First-principles data

Zr3CN, (0001)-oriented slab, thickness t ≈ 10 Å by PBEsol → work function 4.6 eV
VCoSi(110) slab (F-43m, cubic), 11.4 Å slab by PBEsol → work function 4.5 eV
InGaSb2 (Cm), (010) surface, 14.1 Å film by r2SCAN → work function 4.3 eV
HfTiSi4(010) slab (Amm2, orthorhombic), 7.2 Å slab by PBE → work function 4.5 eV
Co6MoSi6(10-11) slab (P6/mmm, hexagonal), 3.7 Å slab by r2SCAN → work function 4.8 eV
SrAu2(11-20) slab (P6/mmm, hexagonal), 4.8 Å slab by PBE → work function 4.4 eV
HfNb2(11-20) slab (P-3m1, trigonal), 9.4 Å slab by r2SCAN+rVV10 → work function 4.6 eV
Mg2CdZnO4 (R-3m), (11-20) surface, 4.6 Å film by PBEsol → work function 4.4 eV
GeGa2Te4 (R3m), sheet, 1 layer by rVV10 (remark: doubtful) → work function 4.9 eV
ScBN2(001) slab (C2/m, monoclinic), 14.6 Å slab by PBEsol → work function 4.4 eV
PdTa2S2Se4 (Cm, monoclinic), isolated sheet, 2-layer-thick film by PBE+D3(BJ) (remark: doubtful) → work function 5.3 eV
IrPtSi2(010) slab (P2_1/m, monoclinic), 8.9 Å slab by PBE → work function 4.8 eV